## GaSiTe (R-3m)
DFT-HSE06 results
theoretical min. direct gap: 1.64 eV

## CdTeO3 (Aem2)
r²SCAN+rVV10 results
modulus of rigidity: 30.6 GPa
modulus of elasticity in tension: 81.8 GPa

## CdS2O7 (P21)
DFT-r2SCAN results
density: 3.16 g/cm3
formation energy with respect to competing phases: 6 meV/atom
cohesive energy: 4.10 eV per atom

## tetragonal LaSr2SiCl3 (P4/mmm)
DFT-r2SCAN results
ΔH_f: -2.0 eV per atom